| Crystal | Space group | Theory | Result |
|---|---|---|---|
| triclinic KPuO₂(AsO₄) | #2 | r2SCAN | V/N 17.8 A^3/atom |
| CaCe(CO3)2F | C2/c | r2SCAN+U | average Bader volume of Ca 12.1 Å3; average Bader volume of Ce 16.3 Å3; average Bader volume of C 3.0 Å3; average Bader volume of O 14.5 Å3; average Bader volume of F 12.0 Å3 |
| LiScSi₂O₆ clinopyroxene | #14 | r2SCAN | energy spacing of the two uppermost valence bands 0.00 eV |
| monoclinic LiInP₂O₇ | #4 | HSE06 | theoretical VBM–CBM gap 6.21 eV |